Compound  Space group  Case  Functional  Remark  Result
cubic ZnCuNiRh  #216  (110)-oriented surface, 8.2 Å thick  r2SCAN+rVV10  -  calculated electronic band gap 0.00 eV
Mg5In  R32  (10-10) surface, 9.5 Å film  HSE06  -  calculated electronic band gap 0.00 eV
orthorhombic Al$_6$GaP$_3$As$_4$  #44  neutral gallium-on-arsenic antisite defect (site 4 of 4), 28-atom supercell  DD-r2SCANH  doubtful: a hybrid seldom loses a moment, so this one has probably kept a false state from its start  calculated maximum bandgap in the neighbourhood of the Fermi energy 0.702 eV; calculated electronic gap between occupied and empty levels 0.000 eV; M$_{tot}$ per cell 0.000 μB; maximum atom-resolved spin moment 0.000 μB
rhombohedral barium hexafluorosilicate  #166  (11$\bar{2}$0)-oriented surface, 7.2 Å thick  PBEsol  -  calculated electronic band gap 7.25 eV
tetragonal Ga$_2$Mg$_4$N  #141  (110)-oriented surface, 7.5 Å thick  HSE06  -  calculated electronic band gap 0.00 eV
tetragonal La$_4$Si$_2$Sb  #122  nickel-for-silicon substitution, 1 out of 8  SevenNet-0 (machine-learned potential)  -  substitutional energy 1.42 eV
Zn$_4$Ag$_3$Pt  -  (110) film, ~8 Å thick, outermost Ag replaced by In  r2SCAN  -  electron work function 4.33 eV
AcFBrI  -  oxygen-for-fluorine substitution in a sheet, 1 out of 9  SevenNet-0 (machine-learned potential)  -  substitutional energy 1.07 eV
monoclinic VSr$_2$N$_3$  #15  tantalum-for-vanadium substitution, 1 out of 4  HSE06  doubtful: it includes the strain energy of another functional's geometry  substitutional energy 0.28 eV
monoclinic AgCoY$_4$  #15  (110)-oriented surface, 13.5 Å thick  PBEsol  -  average nearest-neighbor distance ⟨d$_{NN}$⟩ 2.776 Å; vertical distance between the film's topmost and bottommost nuclei 11.61 Å; smallest interatomic separation 2.619 Å
TaNbW2  P4/mmm  Ti substituting for Ta, 1 in 8  PET-OMAD-S (machine-learned potential)  -  substitutional energy 0.30 eV
Nb  Im-3m  As substituting for Nb, 3.12% As  r2SCAN  -  DOS near E$_F$ (about ±0.4 eV) 1.214 states/eV per atom